Calculated properties

According to RPBE, atomic Al adsorbed on the Al-terminated (101) surface of Al₃Hf (Strukturbericht D0_22) (unreconstructed surface, lowest-energy termination) (remark: not checked against measurements) has an effective formation energy (against the bulk, stoichiometric crystal at 300 °C) of 0.82 eV.
At the PBEsol level, the Al adatom on Al-terminated D022 Al3Ti(101) (ideal cut, lowest-energy termination) (remark: not checked against measurements) shows an effective formation energy (against the bulk, stoichiometric crystal at 300 °C) of 0.66 eV.
According to PBEsol, an extra Al atom adsorbed on the terminating Al/Hf layer of CrB-type HfAl(111) (unreconstructed surface, lowest-energy termination) (remark: not checked against measurements) has an effective formation energy (against the bulk, stoichiometric crystal at 300 °C) of 0.55 eV.
At the RPBE level, the Lu adatom on Al/Lu-terminated C15 Al2Lu(110) (unreconstructed surface, lowest-energy termination) (remark: not checked against measurements; its lowest form is Lu on Al's site plus Al adatom; this ideal face wouldn't be stable in equilibrium) shows an effective formation energy (against the bulk, stoichiometric crystal at 300 °C) of 0.39 eV.
At the r2SCAN level, the Y vacancy on Al-terminated D019 Al3Y(10-11) (ideal cut, lowest-energy termination) (remark: not checked against measurements; its lowest form is Al vacancy plus Al on Y's site; this ideal face wouldn't be stable in equilibrium) shows an effective formation energy (against the bulk, stoichiometric crystal at 300 °C) of 0.40 eV.
According to r2SCAN, a Zrᵢ center in Al₃Zr₄ (space group P6/mmm) (remark: not checked against measurements; its lowest form is Zr on Al's site plus Al interstitial) has an effective formation energy (stoichiometric crystal at 300 °C) of 4.98 eV and a binding energy (positive if they attract) (Zr on Al's site and Al interstitial) of 0.92 eV.
At the PBEsol level, substitutional Al on the Au sublattice paired with a single Au vacancy in purple gold (space group Fm3̄m) (remark: the same calculation in r2SCAN missed its lab check on diffusion in compounds) shows an effective formation energy (stoichiometric crystal at 300 °C) of 3.21 eV.
At the RPBE level, a single Ir vacancy at the mixed Ir/Si-terminated IrSi(010) surface (MnP type) (bulk-terminated surface) (remark: not checked against measurements; the perfect crystal would probably distort at 0 K; this ideal face wouldn't be stable in equilibrium; the crystal distorts easily, so it may depend on the cell; may not be converged with the cell's size) shows an effective formation energy (against the bulk, stoichiometric crystal at 300 °C) of 0.70 eV.